First-principles data

Crystal, Space group, System, Method, Remark, Result, experimental value
La6Sb3As2Te, C2/m, "neutral La vacancy (next to 3 As and 3 Sb), 36-atom cell", LDA, -, N(E) within ~0.4 eV of EF 0.275 states/eV per atom, -
Fr2HgF6, Fm-3m, "neutral mercury self-interstitial, supercell size: 36 atoms", r2SCAN+SOC, "doubtful: the average over energy may be far from the value at the Fermi level itself, and can even change the other way", N(E) within ~0.4 eV of EF 0.481 states/eV per atom, -
Ca2Ag5Zn5, Pmmm, "neutral missing calcium atom (next to 10 Ag and 8 Zn), supercell size: 24 atoms", HSE06, -, N(E) within ~0.4 eV of EF 0.357 states/eV per atom, -
tau-MnAl, P4/mmm, -, r2SCAN, -, N(E) within ~0.4 eV of EF 0.522 states/eV per atom; spin polarization P close to the Fermi level -40.68 %; maximum local spin moment 2.791 Bohr magnetons, "MnAl (τ, P4/mmm): ordered moment = 1.94 μB (for Mn)"
Pd3Cu3Ga2, Pmmm, "neutral palladium antisite on the gallium site, supercell size: 32 atoms", vdW-DF3-opt1, -, N(E) within ~0.4 eV of EF 0.277 states/eV per atom, -
Sc6Ag5Bi, Immm, -, HSE06, -, N(E) within ~0.4 eV of EF 0.577 states/eV per atom, -
CuNiO2, C2/m, -, EV93, -, N(E) within ~0.4 eV of EF 0.454 states/eV per atom; spin polarization P close to the Fermi level 90.82 %; maximum local spin moment 0.892 Bohr magnetons, -
Sr3Cr2O8, R-3m, "neutral missing strontium atom (10-fold site), supercell size: 26 atoms", PBEsol, -, N(E) within ~0.4 eV of EF 0.445 states/eV per atom; spin polarization P close to the Fermi level 54.20 %; net spin magnetisation per cell 1.997 Bohr magnetons; maximum local spin moment 0.754 Bohr magnetons, -
ordered Ba0.5Ca0.5NiSi, P4mm, "gold dopant on a nickel site, 1 in every 8 substituted", HSE03+SOC, -, N(E) within ~0.4 eV of EF 0.546 states/eV per atom, -
Mn4Al3Zn, Im-3m, -, LDA, -, N(E) within ~0.4 eV of EF 0.885 states/eV per atom; spin polarization P close to the Fermi level -66.07 %; maximum local spin moment 1.921 Bohr magnetons; magneto-crystalline anisotropy energy per atom (positive values indicate an easy axis) 0.000 meV/atom; magnetocrystalline anisotropy constant K (K > 0 for an easy axis) 0.000 MJ/m³; atomic orbital magnetic moment (most magnetic element) 0.052 Bohr magnetons, -
YbNi2Si2, I4/mmm, "neutral missing ytterbium atom, supercell size: 25 atoms", BEEF-vdW, -, N(E) within ~0.4 eV of EF 0.611 states/eV per atom, -
Ir5Rh2Co7, P3m1, -, PBEsol, -, N(E) within ~0.4 eV of EF 1.207 states/eV per atom; spin polarization P close to the Fermi level -8.13 %; maximum local spin moment 1.770 Bohr magnetons, -